{"formula": "FeAl2Ge", "sg": "Amm2", "xc": "r2SCAN meta-GGA", "maximum local magnetic moment [μB]": 1.43, "saturation magnetization [T]": 0.00, "absolute DOS spin polarization at E_F [%]": 0.00, "energy of the lowest non-ferromagnetic order relative to the ferromagnetic state [meV per magnetic atom]": -33}
{"formula": "orthorhombic LaMgNiN3", "sg": "Pmmn, No. 59", "xc": "r2SCAN meta-GGA", "volume [Å3/atom]": 13.6}
{"formula": "triclinic SmPtGeBr7", "sg": "P-1, No. 2", "xc": "r2SCAN+rVV10", "volume [Å3/atom]": 32.0}
{"formula": "trigonal PtHfIrO6", "sg": "P312, No. 149", "xc": "r2SCAN meta-GGA", "volume [Å3/atom]": 11.2}
{"formula": "Mn2B5", "sg": "C2/m", "xc": "DFT (PBEsol)", "calculated E_g [eV]": 0.00}
{"formula": "orthorhombic TiMoMnRu3Ga2", "sg": "Cmme, No. 67", "xc": "r2SCAN meta-GGA", "D_calc [g/cm³]": 9.52, "energy above the convex hull of competing phases [meV atom⁻¹]": 59, "atomization energy per atom [eV/atom]": 5.18, "DOS(E_F) [per eV per atom]": 0.45}
{"formula": "Al2O(P2O7)", "sg": "Imm2", "xc": "DD-r2SCANH", "calculated E_g [eV]": 10.33, "lab value": "Al2O(P2O7) (phase not stated): optical gap 8.1 eV"}
{"formula": "trigonal Sc4MnCo6Si", "sg": "P-3m1, No. 164", "xc": "r2SCAN+rVV10", "shear modulus [GPa]": 34, "Young's modulus (Y) [GPa]": 94}
{"formula": "orthorhombic Ge2SiO6", "sg": "Pnnm, No. 58", "xc": "HSE06 hybrid DFT", "calculated direct band gap [eV]": 4.77, "D_calc [g/cm³]": 5.68, "energy above the convex hull of competing phases [meV atom⁻¹]": 81}
{"formula": "C7HN", "sg": "Pnma", "xc": "r2SCAN meta-GGA", "formation energy [eV/atom]": 0.06}
{"formula": "tetragonal indium monobismuthide", "sg": "P42/mnm, No. 136", "xc": "r2SCAN+rVV10", "calculated E_g [eV]": 0.00}
{"formula": "hexagonal HfMn6Ge6", "sg": "P6/mmm, No. 191", "xc": "r2SCAN meta-GGA", "maximum local magnetic moment [μB]": 2.42, "saturation magnetization [T]": 0.00, "absolute DOS spin polarization at E_F [%]": 0.00, "energy of the lowest non-ferromagnetic order relative to the ferromagnetic state [meV per magnetic atom]": -15}
{"formula": "monoclinic Mn2Fe8O5(PO4)5", "sg": "C2/c, No. 15", "xc": "r2SCAN+U", "D_calc [g/cm³]": 4.10, "energy above the convex hull of competing phases [meV atom⁻¹]": 19}
{"formula": "triclinic Tl2NiGeO5", "sg": "P-1, No. 2", "xc": "r2SCAN+U", "volume [Å3/atom]": 14.3}
{"formula": "Cu3AlP2", "sg": "Pmm2", "xc": "r2SCAN+rVV10", "formation energy [eV/atom]": -0.28}
{"formula": "trigonal YMn2ScO6", "sg": "P31m, No. 157", "xc": "r2SCAN meta-GGA", "remark": "the magnetic order is undecided", "maximum local magnetic moment [μB]": 3.16, "saturation magnetization [T]": 0.27, "energy of the lowest non-ferromagnetic order relative to the ferromagnetic state [meV per magnetic atom]": -67}
{"formula": "orthorhombic barium monoselenide", "sg": "Immm, No. 71", "xc": "r2SCAN+rVV10", "calculated E_g [eV]": 1.84, "lab value": "BaSe (cubic): band gap 3.6 eV (70 K, direct)"}
{"formula": "tetragonal La2Sc3Ni5", "sg": "P4/nmm, No. 129", "xc": "r2SCAN meta-GGA", "volume [Å3/atom]": 18.8}
{"formula": "orthorhombic Li2FeF4", "sg": "Fdd2, No. 43", "xc": "r2SCAN+U", "D_calc [g/cm³]": 3.20, "energy above the convex hull of competing phases [meV atom⁻¹]": 52}
{"formula": "rhombohedral vanadium phosphorus trisulfide", "sg": "R-3, No. 148", "xc": "r2SCAN+rVV10", "shear modulus [GPa]": 23, "Young's modulus (Y) [GPa]": 56}
{"formula": "tetragonal Ba8Sc2Cr4Hf5V2As2O20", "sg": "P4/mmm, No. 123", "xc": "DFT (PBEsol)", "remark": "the magnetic order is undecided", "maximum local magnetic moment [μB]": 0.95, "saturation magnetization [T]": 0.07, "absolute DOS spin polarization at E_F [%]": 48}
{"formula": "hexagonal TiNbSe2", "sg": "P63/mmc, No. 194", "xc": "vdW-DF3-opt2", "volume [Å3/atom]": 17.2}
{"formula": "monoclinic YMoAlC", "sg": "P2/c, No. 13", "xc": "r2SCAN meta-GGA", "formation energy [eV/atom]": -0.42}
{"formula": "Cd3SeS2", "sg": "Cc", "xc": "r2SCAN+rVV10", "magnetic moment [Bohr magnetons per atom]": 0.00}
{"formula": "(10-10)-oriented hexagonal Fe3Ge surface", "xc": "r2SCAN meta-GGA", "specific surface energy [J m-2]": 1.47}
{"formula": "orthorhombic MgHf2O5", "sg": "Pnma, No. 62", "case": "no spin", "xc": "r2SCAN meta-GGA", "formation energy [eV/atom]": -3.53}
{"formula": "(311)-oriented cubic Cd2Nb2O6F surface", "sg": "Fd-3m, No. 227", "xc": "r2SCAN meta-GGA", "specific surface energy [J m-2]": 0.71}
{"formula": "Ti2PN", "sg": "R-3m", "xc": "r2SCAN+rVV10", "D_calc [g/cm³]": 4.78, "energy above the convex hull of competing phases [meV atom⁻¹]": 180, "atomization energy per atom [eV/atom]": 6.04, "DOS(E_F) [per eV per atom]": 0.37}
{"formula": "monoclinic YCo3Ag3", "sg": "P21/m, No. 11", "xc": "r2SCAN meta-GGA", "remark": "the magnetic order is undecided", "magnetic moment [Bohr magnetons per atom]": 0.78}
{"formula": "FePtSi2", "sg": "P21/c", "xc": "r2SCAN meta-GGA", "volume [Å3/atom]": 13.3}
{"formula": "triclinic Mg2WO5", "sg": "P-1, No. 2", "case": "no spin", "xc": "r2SCAN+U", "D_calc [g/cm³]": 6.06, "lab value": "Mg2WO5 (monoclinic): density 5.6 g/cm³"}
{"formula": "orthorhombic Ga3Se4", "sg": "Amm2, No. 38", "xc": "r2SCAN+rVV10", "calculated direct band gap [eV]": 1.36}